First-principles data

Compound & Case & Functional & Remark & +2/+1 trap level above the valence band edge of 4H-SiC [eV] & E$_{CBM}$ − ε(+2/+1) in 4H-SiC [eV] & E$_t$ − E$_v$ (+2/+1), a-SiO$_2$ [eV] & (+2/+1) charge transition level below the CBM of amorphous SiO$_2$ [eV] \\
\hline
a C vacancy near the interface of nitrided SiO2 on the polar faces of 4H-SiC & 3.2 Å into the 4H-SiC from interface 2, the C face, (000-1), of 4H-SiC against nitrided SiO2, at a site bonded to 4 Si & hybrid DFT (HSE06) & one site in one model; includes a wider rearrangement of the stack; the carrier is trapped on other atoms nearby; involves a charge that breaks a bond of the interface's own; not converged with the cell's size; this method missed its lab check & 1.16 & 1.97 & 3.47 & 4.00 \\